DFT results

* amorphous InGaZnO₄ surface model (OH coverage = 6.9 nm⁻²), band of the symmetric C-H stretch of CH3 bonded to C (3 modes per cell) at the reacting site before the step O-H* + O-SiH2(NHtBu)* → (O)2SiH2* + tBuNH2 (earlier: SiH2(NHtBu)2 binds at O-H and loses NHtBu as tBuNH2), cell area 1.2 nm²: r²SCAN+rVV10 (remark: not checked against measurements; one small patch, and a learned potential made the glass) IIR per cell (E ⊥ surface) 11 km/mol
* α-cristobalite SiO2(101) with 4.9 single silanols per nm², band of the antisymmetric In-C stretch of CH3 bonded to In (one mode per cell) at the reacting site after the step Hf-O-H* + InMe3 → Hf-O-InMe2* + CH4 (earlier: HfCl4 binds at O-H and loses Cl as HCl, then H2O replaces the grafted group's Cl with OH, releasing HCl (three times)), 1.6 nm² cell: GGA-PBEsol (remark: not checked against measurements; noisy force constants; the product may have lower forms) IIR per cell (E ⊥ surface) 8.7 km/mol